According to r2SCAN+rVV10, the band of the Si-O stretch of OH bonded to Si (mixed with the motion of the slab's own bonds; 2 modes per cell) at the reacting site after the step O-H* + O-SiMe2(NMe2)* → (O)2SiMe2* + HNMe2 (earlier: SiMe2(NMe2)2 binds at O-H and loses NMe2 as HNMe2) on a-SiO₂ surface at a coverage of 4.1 OH/nm² (1.5 nm² cell) (remark: one small patch, and a learned potential made the glass; the product may have lower forms) has an average length of the bonds undergoing the stretching vibration of 1.611 angstrom, a bond-parallel Cartesian force constant k∥ between the two bonded atoms of 29.6 eV/Å² and a relative contribution of the named vibration to the band of 54 %. At the r2SCAN+rVV10 level, the band of the Si-H stretch of SiH bonded to two Si (one mode per cell) at the reacting site after the step H* + H* → H2(g) (with both atoms from the first of two neighbouring top atoms that aren't dimerised (SiH-H and SiH-H); each site atom also has an outer H) on Si(001)-2x1 with a chemisorbed H layer (2.4 nm² cell) (remark: the product may have lower forms) shows an average length of the bonds undergoing the stretching vibration of 1.492 angstrom and a bond-parallel Cartesian force constant k∥ between the two bonded atoms of 16.2 eV/Å².